Calculated properties

Compound, System, Theory, Remark, "O 1s BE (vs. E_vac of the adsorbate-free surface, one-point calibration to experiment) [eV]", ΔBE(O 1s) vs. the substrate peak [eV]
hydroxylated monoclinic HfO2(001) surface (7.6 bridging OH/nm²), "O atom (bonded to H and C, and to Hf of the surface; donating an H bond to O) of intact adsorbed EtOH, θ = 0.95 nm⁻²", PBEsol ΔSCF on r²SCAN+rVV10 geometries, "its lab check passed, but had no case like this", 538.51, 3.11